DFT results

ordered GaAs0.8P0.2 (P2_1) | r2SCAN+rVV10 | calculated minimum direct band gap: 1.22 eV; vs experiment: GaAs0.8P0.2 (alloy, F-43m): band gap = 1.67 eV (polycrystal, 1e+17 carriers per cm³, 300 K, direct, electroreflectance)
CrFeGe (P-62m) | DFT (r2SCAN) | net spin moment: 0.00 μB per atom
CaGeO3 (C2/c) | DFT (r2SCAN) | mass density: 3.98 g cm⁻³ | cohesive energy per atom: 5.42 eV atom⁻¹; vs experiment: CaGeO3 (perovskite, Pnma): density = 5.17 g/cm³
Ti2NbO5 (C2) | r2SCAN+U | mass density: 5.11 g cm⁻³ | energy relative to the most stable decomposition products: 35 meV per atom
RbLiFe2O4 (I4/mmm) | r2SCAN+U | net spin moment: 0.00 μB per atom
Hf2NbFe (R-3m) | DFT (r2SCAN) | cell volume per atom: 18.5 Å^3/atom
CaZr5C3 (P4/mmm) | DFT (r2SCAN) | formation energy per atom: -0.43 eV atom⁻¹
SrIn2ZrN4 (P3_121) | DFT (r2SCAN) | mass density: 5.85 g cm⁻³ | energy relative to the most stable decomposition products: 113 meV per atom | cohesive energy per atom: 4.65 eV atom⁻¹